DFT results

DFT (PBE) gives Ru6GeSi2 (P-62m) an electronic DOS in a window of about ±0.2 eV centered on the Fermi energy of 0.890 states/eV per atom.
DFT (PBEsol) predicts that Co2PdPtCu4 (P4mm) (at 10 GPa) has an electronic DOS in a window of about ±0.2 eV centered on the Fermi energy of 0.714 states/eV per atom, a spin polarization near the Fermi level of -48.18 % and a maximum local spin moment of 1.747 μB.
DFT (PBE) gives tetragonal Sc2MnS4Cl2 (I4/mmm) ([110], [001] shear strain component = +1.5%) an electronic DOS in a window of about ±0.2 eV centered on the Fermi energy of 0.529 states/eV per atom, a maximum local spin moment of 3.283 μB, an energy relative to the unstrained structure of 0.120 meV atom⁻¹ and a σ_shear of 0.117 GPa.
DFT (PBEsol) predicts that hexagonal vanadium(III) nitride (P63mc) (at the lattice parameters of AlN) has an electronic DOS in a window of about ±0.2 eV centered on the Fermi energy of 0.834 states/eV per atom, an average band velocity magnitude at EF of 3.139 10⁵ m/s, a single-crystal elastic constant C11 of 267.3 GPa, a single-crystal elastic constant C12 of 197.5 GPa, a single-crystal elastic constant C13 of 306.5 GPa and a single-crystal elastic constant C33 of 199.1 GPa.
DFT (PBE) gives cubic Al3In (Pm-3m) (+1.5% equibiaxial strain in (111), other strain components zero) an electronic DOS in a window of about ±0.2 eV centered on the Fermi energy of 0.480 states/eV per atom, an average band velocity magnitude at EF of 11.84 10⁵ m/s and an average in-plane stress (σxx + σyy)/2 (tensile > 0) of 1.786 GPa.
r2SCAN+D3(BJ) predicts that trigonal AgSn (P3m1) (remark: doubtful) has an electronic DOS in a window of about ±0.2 eV centered on the Fermi energy of 0.324 states/eV per atom.
DFT-LDA gives Sr2RuNbO6 (P4/mmm) an electronic DOS in a window of about ±0.2 eV centered on the Fermi energy of 0.415 states/eV per atom, a spin polarization near the Fermi level of -6.38 % and a maximum local spin moment of 0.346 μB.
DFT (PBE) predicts that trigonal In2NAs (P3m1) has an electronic DOS in a window of about ±0.2 eV centered on the Fermi energy of 0.203 states/eV per atom.
DFT (PBEsol) gives tetragonal LiSnO3 (P4mm) an electronic DOS in a window of about ±0.2 eV centered on the Fermi energy of 0.689 states/eV per atom.
DFT-LDA gives orthorhombic RuCoPtSi6 (Imm2) ((100) in-plane biaxial strain of +1.5%) an electronic DOS in a window of about ±0.2 eV centered on the Fermi energy of 0.264 states/eV per atom.
r2SCAN+rVV10 predicts that trigonal CdGe2SiTe5 (P3m1) (-2.4% equibiaxial strain in (0001), other strain components zero) has an electronic DOS in a window of about ±0.2 eV centered on the Fermi energy of 0.507 states/eV per atom.
DFT (PBEsol) predicts that rhombohedral V5C2N3 (R-3m) (at p = 8 GPa) has an electronic DOS in a window of about ±0.2 eV centered on the Fermi energy of 0.610 states/eV per atom.
DFT (r2SCAN) gives BC8 elemental tin an electronic DOS in a window of about ±0.2 eV centered on the Fermi energy of 0.235 states/eV per atom.
PBE+D3(BJ) gives CuSnO2 (Imma) (remark: not the ground state) an electronic DOS in a window of about ±0.2 eV centered on the Fermi energy of 0.398 states/eV per atom, a spin polarization near the Fermi level of 11.23 % and a maximum local spin moment of 0.417 μB.
DFT (r2SCAN) predicts that orthorhombic ZrHfN (Pmn21) has an electronic DOS in a window of about ±0.2 eV centered on the Fermi energy of 0.407 states/eV per atom.
DFT-LDA gives rhombohedral PbSi4CGe4 (R3m) (at p = 3 GPa) an electronic DOS in a window of about ±0.2 eV centered on the Fermi energy of 0.241 states/eV per atom.
SCAN gives trigonal TaSiC2 (P3m1) an electronic DOS in a window of about ±0.2 eV centered on the Fermi energy of 0.454 states/eV per atom and an average band velocity magnitude at EF of 3.417 10⁵ m/s.
SCAN gives PtSe (P63/mmc) an electronic DOS in a window of about ±0.2 eV centered on the Fermi energy of 0.518 states/eV per atom.
DFT (PBE) gives orthorhombic WMo2 (Fmmm) an electronic DOS in a window of about ±0.2 eV centered on the Fermi energy of 0.582 states/eV per atom.
DFT (r2SCAN) predicts that cubic PtTl4 (Im-3m) has an electronic DOS in a window of about ±0.2 eV centered on the Fermi energy of 0.636 states/eV per atom.
SCAN predicts that BiI (P63/mmc) (remark: doubtful) has an electronic DOS in a window of about ±0.2 eV centered on the Fermi energy of 1.008 states/eV per atom.
DFT (PBE) gives monoclinic AgPd2FeO4 (C2/m) (-3% equibiaxial strain in (001), other strain components zero) an electronic DOS in a window of about ±0.2 eV centered on the Fermi energy of 0.580 states/eV per atom, a spin polarization near the Fermi level of -18.43 % and a maximum local spin moment of 1.649 μB.
DFT (PBEsol) predicts that orthorhombic MnPtTe2 (Pmma) has an electronic DOS in a window of about ±0.2 eV centered on the Fermi energy of 0.701 states/eV per atom, a spin polarization near the Fermi level of -17.49 % and a maximum local spin moment of 3.134 μB.
LAK gives Al4AsSb3 (Cmmm) an electronic DOS in a window of about ±0.2 eV centered on the Fermi energy of 0.428 states/eV per atom.
WC gives orthorhombic IrCuAl (Fmmm) an electronic DOS in a window of about ±0.2 eV centered on the Fermi energy of 0.431 states/eV per atom.
DFT (PBE) predicts that monoclinic ZrTi3Si4 (Pm) ((001) in-plane biaxial strain of -3%) has an electronic DOS in a window of about ±0.2 eV centered on the Fermi energy of 0.339 states/eV per atom, an energy relative to the unstrained structure of 25.25 meV atom⁻¹ and an average in-plane stress (σxx + σyy)/2 (tensile > 0) of -8.574 GPa.
LAK gives Heusler MnFe2Si an electronic DOS in a window of about ±0.2 eV centered on the Fermi energy of 0.918 states/eV per atom, an average band velocity magnitude at EF of 2.922 10⁵ m/s, a spin polarization near the Fermi level of -24.69 % and a maximum local spin moment of 2.350 μB.
DFT (r2SCAN) gives TiNbVN3 (Imm2) (+1.12% shear strain between [100] and [001]) an electronic DOS in a window of about ±0.2 eV centered on the Fermi energy of 0.529 states/eV per atom, an energy relative to the unstrained structure of 0.807 meV atom⁻¹ and a σ_shear of 2.462 GPa.
DFT (PBEsol) gives tetragonal WMoAgAl5 (P4/mmm) ((100) in-plane biaxial strain of +3.6%) an electronic DOS in a window of about ±0.2 eV centered on the Fermi energy of 0.243 states/eV per atom.
DFT (PBE) predicts that TaNbN2 (P-6m2) (+1% biaxial strain in the (0001) plane) has an electronic DOS in a window of about ±0.2 eV centered on the Fermi energy of 0.203 states/eV per atom, an average band velocity magnitude at EF of 4.446 10⁵ m/s, an energy relative to the unstrained structure of 4.588 meV atom⁻¹ and an average in-plane stress (σxx + σyy)/2 (tensile > 0) of 7.123 GPa.
revPBE gives rhombohedral In2Ga2AsSb3 (R3m) (remark: doubtful) an electronic DOS in a window of about ±0.2 eV centered on the Fermi energy of 0.021 states/eV per atom.
LDA (VWN) predicts that L11 PtCu (R-3m) (ε_[0001] = +1%, uniaxial) has an electronic DOS in a window of about ±0.2 eV centered on the Fermi energy of 0.436 states/eV per atom and an average band velocity magnitude at EF of 7.386 10⁵ m/s.